Simulation summary

Compound	System	Theory	Remark	Result
the reaction Al(CH3)2Br* → Al(CH3)Br* + CH3* on Mo(321)	-	rev-vdW-DF2	this method missed its lab check; the saddle is mainly another motion than the bond's breaking; further bonds break past the saddle	activation barrier relative to the adsorbed reactant 0.04 eV; apparent activation barrier, referenced to the gas-phase reactant -2.85 eV
the reaction AlFI2* → AlFI* + I* on Al-terminated γ-TiAl(110)	-	r2SCAN+rVV10//rev-vdW-DF2	the same calculation in rev-vdW-DF2 missed its lab check; the slab's lower magnetic state isn't used	activation barrier relative to the adsorbed reactant 0.21 eV; apparent activation barrier, referenced to the gas-phase reactant -2.35 eV
reaction Ir(Me-amd)* → Ir(CH3NC(CH3)NCH2)* + H* on Ir(111)	Me-amd: N,N'-dimethylacetamidinate	r2SCAN+rVV10//rev-vdW-DF2	the same calculation in rev-vdW-DF2 missed its lab check	activation barrier relative to the adsorbed reactant 0.73 eV
surface reaction CH$_2$OH_ads → CHOH_ads + H_ads on IrAl(110), Al/Ir termination	-	rev-vdW-DF2	this method missed its lab check	activation barrier relative to the adsorbed reactant 0.61 eV
RuCl₂(CO)(a) → RuCl₂(a) + CO(a) on the (110) face of CsCl-prototype RuSi terminated by both Ru and Si	-	r2SCAN+rVV10//rev-vdW-DF2	the same calculation in rev-vdW-DF2 missed its lab check	activation barrier relative to the adsorbed reactant 1.16 eV
*CHCHCHCHCHC → *CHCHCH + *CHCHC on the Si-terminated (112) facet of tetragonal-phase MoSi$_2$	-	rev-vdW-DF2	this method missed its lab check	activation barrier relative to the adsorbed reactant 1.50 eV
reaction Ru(Me-amd)2(CO)* → Ru(Me-amd)(CO)* + Me-amd* on Ru(10-11)	Me-amd: N,N'-dimethylacetamidinate	RPBE//rev-vdW-DF2	-	activation barrier relative to the adsorbed reactant 0.41 eV
splitting of surface-bound C$_2$H$_2$ into 2 surface-bound CH fragments on silicon-terminated Mo$_5$Si$_3$(110)	-	r2SCAN+rVV10//rev-vdW-DF2	the same calculation in rev-vdW-DF2 missed its lab check	activation barrier relative to the adsorbed reactant 1.69 eV; apparent activation barrier, referenced to the gas-phase reactant -1.25 eV
the reaction SiH2OCH(CH2N(CH3)2)(CH3)* → dmap* + SiH2* on Ni-terminated δ-Ni2Si(100) (axes b < a < c)	dmap: 1-dimethylamino-2-propoxide	rev-vdW-DF2	this method missed its lab check; a much lower path may exist	activation barrier relative to the adsorbed reactant 1.12 eV
reaction SiCH3* → CH3* + Si* on Co/Si-terminated CoSi(100) precovered with 7.7 O per nm²	in-plane cell area 1.17 nm²	optB88-vdW//rev-vdW-DF2	the same calculation in rev-vdW-DF2 missed its lab check on clean surfaces' barriers; the surface itself rearranges; the layer rearranges into a lower form than its reference; the layer has a lower arrangement that the search missed; counts from the reactant's rearranged layer	activation barrier relative to the adsorbed reactant 1.46 eV; transition-state energy relative to the separately adsorbed products 1.17 eV
reaction Cu(hfac)2* → Cu(CF3C(O)CC(CF3)O)(hfac)* + H* on Cu(111)	hfac: hexafluoroacetylacetonate	rev-vdW-DF2	this method missed its lab check; the barrier may be too low, as DFT didn't follow the whole path	activation barrier relative to the adsorbed reactant 1.22 eV; apparent activation barrier, referenced to the gas-phase reactant -0.44 eV
splitting of surface-bound AlH(acac) into AlH and acac adsorbates on the NiAl(110) surface terminated by aluminum and nickel	acac: acetylacetonate	r2SCAN+rVV10//rev-vdW-DF2	the same calculation in rev-vdW-DF2 missed its lab check	activation barrier relative to the adsorbed reactant 1.69 eV
CH$_2$NH(ads) → CH$_2$(ads) + NH(ads) on C54-phase TiSi$_2$(111) with Si termination	-	r2SCAN+rVV10//rev-vdW-DF2	the same calculation in rev-vdW-DF2 missed its lab check	activation barrier relative to the adsorbed reactant 1.32 eV; apparent activation barrier, referenced to the gas-phase reactant -0.62 eV
the reaction Al(CH3CH(CH2)CH3)(EtCp)* → Al(CH3CH(CH2)CH3)* + (EtCp)* on Al-terminated RuAl(100)	-	r2SCAN+rVV10//rev-vdW-DF2	the same calculation in rev-vdW-DF2 missed its lab check	activation barrier relative to the adsorbed reactant 1.37 eV
bond scission in CH$_2$CH* yielding C$_2$H$_2$* + H* on Si-terminated TiSi(210) (axes chosen so that b < c < a)	-	rev-vdW-DF2	this method missed its lab check	activation barrier relative to the adsorbed reactant 0.74 eV
surface reaction CF$_2$_ads → CF_ads + F_ads on single-crystal Rh(111)	-	r2SCAN+rVV10//rev-vdW-DF2	the same calculation in rev-vdW-DF2 missed its lab check; the slab's lower magnetic state isn't used	activation barrier relative to the adsorbed reactant 0.38 eV
reaction Ni(CH2CHCH2)(Cp)* → Ni(Cp)* + CH2CHCH2* on Ni/Si-terminated NiSi(111)	-	RPBE//rev-vdW-DF2	-	activation barrier relative to the adsorbed reactant 0.43 eV; apparent activation barrier, referenced to the gas-phase reactant -0.14 eV
fragmentation of adsorbed CHOH into CH and OH adspecies on Al-terminated Al$_3$Ti(110)	-	rev-vdW-DF2	this method missed its lab check	activation barrier relative to the adsorbed reactant 0.01 eV
the reaction CCHCHCHCC* → CHCHCHCC* + C* on Mo/N-terminated β-Mo2N(001)	-	rev-vdW-DF2	this method missed its lab check	activation barrier relative to the adsorbed reactant 0.84 eV
the reaction Nb(N(CH3)2)5* → Nb(N(CH3)2)4* + N(CH3)2* on Si-terminated NbSi2(10-12)	-	optB88-vdW//rev-vdW-DF2	the same calculation in rev-vdW-DF2 missed its lab check; an earlier saddle may be higher	activation barrier relative to the adsorbed reactant 0.28 eV; apparent activation barrier, referenced to the gas-phase reactant -0.89 eV
C$_2$H$_4$_ad → 2 CH$_2$_ad on Al/Rh-terminated RhAl(110)	-	rev-vdW-DF2	this method missed its lab check	activation barrier relative to the adsorbed reactant 1.91 eV; apparent activation barrier, referenced to the gas-phase reactant 0.81 eV
the reaction EtCpH* → (EtCp)* + H* on Si-terminated IrSi(011) (axes b < a < c)	EtCpH: 1-ethylcyclopentadiene	RPBE//rev-vdW-DF2	-	activation barrier relative to the adsorbed reactant 0.77 eV; apparent activation barrier, referenced to the gas-phase reactant 0.26 eV
reaction SiH2Br* → SiH2* + Br* on Si-terminated ZrSi2(021) (axes c < a < b)	-	RPBE//rev-vdW-DF2	-	activation barrier relative to the adsorbed reactant 0.63 eV
surface reaction COOH_ads → CO$_2$_ads + H_ads on Al$_3$Sc(111), Al/Sc termination	-	rev-vdW-DF2	this method missed its lab check	activation barrier relative to the adsorbed reactant 0.71 eV